DFT results

Crystal & Symmetry & Case & Theory & Remark & Result \\
\hline
SrCo2(PO4)2 & P-3 & - & r2SCAN+U & - & theoretical density 3.51 g cm⁻³; decomposition energy ΔE$_d$ (compound minus competing phases) 15 meV atom⁻¹ \\
Sr2MnRuO6 & I4/m & (103) surface & DFT-r2SCAN & - & surface energy σ 1.23 J m⁻² \\
CaCuSb (calcium copper antimonide) & P6$_3$/mmc & - & rev-vdW-DF2 & - & theoretical density 5.42 g cm⁻³; decomposition energy ΔE$_d$ (compound minus competing phases) -66 meV atom⁻¹; electronic density of states at the Fermi level N(E$_F$) 0.05 per eV per atom \\
FeTi$_2$(PO$_4$)$_3$ & R$\bar{3}$c & - & r2SCAN+U & - & E$_f$ -2.68 eV/atom \\
triclinic Sr$_2$V$_2$O$_7$ (001) surface & - & - & DFT-r2SCAN & - & surface energy σ 0.48 J m⁻² \\
Ag$_3$PS$_4$ (120) surface & Pmn2$_1$ & - & r2SCAN+rVV10 & - & surface energy σ 0.37 J m⁻² \\
intermetallic Li$_8$SrAl$_4$ & I4/mmm & - & DFT-r2SCAN & - & bulk modulus K 30 GPa \\
Cu3TaTe2Se2 & Cmm2 & - & strained cells' stresses (r2SCAN+rVV10) & - & longitudinal modulus used as AMSET input 74 GPa \\
ScHf$_5$Si$_4$ (scandium hafnium silicide) & Amm2 & (013) surface plane & DFT-r2SCAN & - & surface energy σ 2.25 J m⁻² \\
Sc3Fe & Cmcm & (001) surface & DFT-r2SCAN & - & E$_{vac}$ − E$_F$ 2.95 eV \\
CoPtAsO6 & P312 & - & r2SCAN+U & - & theoretical density 8.42 g cm⁻³; decomposition energy ΔE$_d$ (compound minus competing phases) 189 meV atom⁻¹ \\
Ag$_2$GeSeS$_2$ (110) surface & Cc & - & DFT-r2SCAN & - & surface energy σ 0.29 J m⁻² \\
InSbSe & Pm & - & DFT-r2SCAN & - & clamped-ion permittivity ε$_∞$ computed with the r2SCAN functional 7.17 \\
Mg$_2$VF$_6$ (magnesium vanadium fluoride) & P4$_2$/mnm & - & r2SCAN+U & - & atomic volume 11.4 Å^3/atom \\
KSbB$_2$O$_6$ & Cc & - & DFT-r2SCAN & - & shear elastic modulus 34 GPa; modulus of elasticity in tension 87 GPa \\
CaZn2Te3 & Cc & - & perturbation theory (r2SCAN) & - & electronic relative permittivity ε$_{el}$ provided to AMSET 6.4 \\
Mg$_2$ZrO$_4$ (magnesium zirconium oxide) & P4$_1$22 & - & DFT-r2SCAN & - & κ$_L$ along the highest-κ direction at 300 K (r2SCAN, BTE) 11.51 W m-1 K-1 \\
magnesite (MgCO$_3$) & R$\bar{3}$c & - & r2SCAN+U & - & calculated bandgap energy 5.82 eV \\
PrAgSb$_2$ (praseodymium silver antimonide) & P4/nmm & - & DFT-r2SCAN & - & E$_f$ -0.79 eV/atom \\
ZnGa3ON3 & Pmn21 & - & DFT-r2SCAN & without LO-TO splitting & highest-frequency Γ mode without LO–TO splitting 700 cm^-1 \\
tetragonal LaVO$_4$ & - & - & DD-r2SCANH with spin-orbit coupling & - & DD-r2SCANH minimum direct gap minus fundamental gap 0.04 eV \\
Re$_4$As$_6$Se$_3$ & R3m & - & DFT-r2SCAN & - & net spin moment 0.00 μB per atom \\
rock salt HfN & Fm$\bar{3}$m & - & DFT-r2SCAN & - & lowest plasma energy E$_p$ over electric-field directions 9.33 eV; E$_p$,mid/E$_p$,max of the three principal plasma energies 1; solar absorptivity of a planar surface 8 %; visible light transmittance of a film 10 nm thick 59 %; localised surface plasmon Q factor (−ε$_1$/ε$_2$) for 532 nm light 7.71; spectral reflectance at 532 nm 93 % \\
Fe$_5$(PO$_4$)$_4$ & P$\bar{1}$ & - & r2SCAN+U & the magnetic order is undecided & maximum on-site magnetic moment 3.92 Bohr magnetons; spontaneous magnetization 0.08 T; ferromagnetic stabilization energy relative to the lowest competing magnetic order -36 meV per magnetic atom \\